Computed values

FeCu₃S₈ in R3̄, no. 148 by DFT (PBE) => ΔH_f -0.20 eV atom⁻¹
FeCa₃O₄ in R3̄m, no. 166 by hybrid DFT (HSE06) => ΔH_f -2.61 eV atom⁻¹
CuCaSi in P6₃/mmc, no. 194 by DFT (PBE) => ΔH_f -0.39 eV atom⁻¹
V3RuP4 in Cmce by DFT (PBE) => ΔH_f -0.74 eV atom⁻¹